[PBEsol] hydroxyl-terminated α-Al2O3(0001) (15.3 μ-OH/nm²), band of the bend of OH bonded to two Al and Hf (mixed with the symmetric Hf-O stretch of O bonded to two Al and Hf; the 2nd highest in wavenumber of 3 such; 2 modes per cell) at the reacting site after the step O-H* + O-HfCl3* → (O)2HfCl2* + HCl (earlier: HfCl4 binds at O-H and loses Cl as HCl), 1.4 nm² cell (remark: not checked against measurements; the product may have lower forms): surface-normal component of the infrared intensity per cell = 9.9 km/mol
[HSE06-D3(BJ)//r²SCAN+rVV10] β-phase Si3N4(0001) with surface group densities of 6.0 nm⁻² (NH2) and 6.0 nm⁻² (NH), reaction N-H* + Si2Cl6 → N-SiCl3* + SiHCl3 (first ligand exchange; SiCl3 = trichlorosilyl), 1.50 nm² cell (remark: not checked against measurements): net reaction energy including product desorption, from separated reactants to separated products = -1.28 eV, reaction energy to the adsorbed product state, referenced to the separated reactants, before desorption = -1.90 eV, desorption energy of the volatile product = 0.62 eV
[r²SCAN+rVV10 with HSE06 band edges] In4AsP3 (space group P-43m), Sn on P's site, an ordered alloy, with the pure elements as reservoirs (remark: not checked against measurements): defect formation energy at mid-gap = 1.94 eV, thermodynamically stable charge state at E_F = E_VBM + E_g/2 = -1 e
[harmonic transition-state theory on rev-vdW-DF2] elementary step Al(CH3)Cl2* → Al(CH3)Cl* + Cl* at the Al/Co-terminated (110) surface of CoAl (remark: this method missed its lab check on barriers; the saddle is mainly another motion than the bond's breaking): log10 of the forward rate constant in s⁻¹ at 200 °C = 12.2, log10 of the forward rate constant in s⁻¹ at 300 °C = 12.2, log10 of the forward rate constant in s⁻¹ at 400 °C = 12.2, log10 of the reverse rate constant in s⁻¹ at 300 °C, per site at unit coverages = 8.4, log10 of the fraction of gas-phase collisions with the surface that lead to reaction at 300 °C = 0.0